Calculated properties

surface reaction Al(CH3)3* + ZrI4* → Al(CH3)3I* + ZrI3* on an Al-terminated (110) slab of D0_23 ZrAl3
functional: RPBE//rev-vdW-DF2
remark: close to its periodic image, so may depend on the cell's size; the path's real top is probably higher; only an estimate, as no saddle converged
activation barrier with respect to the separately adsorbed reactants: 2.03 eV

the reaction Rh(CH2CHCHCH2)(Cp)* + O* → Rh(cyclo[CCHCHCHCH])(CH2CHCHCH2)* + OH* on Rh(100)
functional: optB88-vdW//rev-vdW-DF2
remark: the same calculation in rev-vdW-DF2 missed its lab check; an adsorbate's ring lies on the surface, and has nearly left its metal; a lower path, on which other bonds change too, may exist
activation barrier with respect to the separately adsorbed reactants: 1.71 eV

the reaction IrCp(CO)2* + H* → Ir(CO)2* + CpH* on Ir(211) precovered with 5.5 H per nm², 1.82 nm² cell
functional: rev-vdW-DF2
remark: this method missed its lab check on clean surfaces' barriers; an adsorbate's ring lies on the surface, and has nearly left its metal; the barrier may be too low, as DFT didn't follow the whole path; only an estimate, as no saddle converged
activation barrier with respect to the separately adsorbed reactants: 1.07 eV

reaction Mo(N(CH3)2)4* + H* → Mo(N(CH3)2)3* + HN(CH3)2* on Si-terminated tetragonal MoSi2(112)
functional: RPBE//rev-vdW-DF2
remark: the surface itself rearranges; the barrier may be far too high, as the path may not begin at the reactant's lowest pose; only an estimate, as no saddle converged; further bonds break past the saddle
activation barrier with respect to the separately adsorbed reactants: 1.76 eV

the reaction Ru(dmpd)2* + O* → Ru(CH3C(CH)CHC(CH2)CH3)(dmpd)* + OH* on Ru(10-15) precovered with 5.9 O per nm², 1.69 nm² cell, dmpd: 2,4-dimethylpentadienyl
functional: RPBE//rev-vdW-DF2
remark: the layer rearranges into a higher form than its reference, and a lower one may exist; the search may have missed a lower arrangement of the layer
activation barrier with respect to the separately adsorbed reactants: 1.61 eV

the reaction MoHCp(CO)3* + H* → MoH(CO)3* + CpH* on Mo(110) precovered with 11.4 H per nm², 1.75 nm² cell
functional: rev-vdW-DF2
remark: this method missed its lab check on clean surfaces' barriers; it may split as it lands; the barrier may be far too high, as the path may not begin at the reactant's lowest pose; the path's real top is probably higher; only an estimate, as no saddle converged
activation barrier with respect to the separately adsorbed reactants: 4.17 eV

Al(CH3CH(CH2)CH3)* + H* → Al* + CH3CH(CH3)CH3* on Al/Ru-terminated RuAl(110)
functional: RPBE//rev-vdW-DF2
activation barrier with respect to the separately adsorbed reactants: 1.95 eV

the reaction SiF* + H* → HF* + Si* on Pt(111)
functional: optB88-vdW//rev-vdW-DF2
remark: the same calculation in rev-vdW-DF2 missed its lab check
activation barrier with respect to the separately adsorbed reactants: 2.07 eV

reaction Hf(CH3O)(MeCp)2(CH3)* + H* → Hf(CH3O)(MeCp)(CH3)* + MeCpH* on Si-terminated HfSi(210) (axes b < c < a), MeCpH: 1-methylcyclopentadiene
functional: optB88-vdW//rev-vdW-DF2
remark: the same calculation in rev-vdW-DF2 missed its lab check; the path may rise further; only an estimate, as no saddle converged
activation barrier with respect to the separately adsorbed reactants: 1.63 eV

reaction NH2* + O* → NH* + OH* on Al-terminated Ni2Al3(10-11)
functional: rev-vdW-DF2
remark: this method missed its lab check
activation barrier with respect to the separately adsorbed reactants: 1.16 eV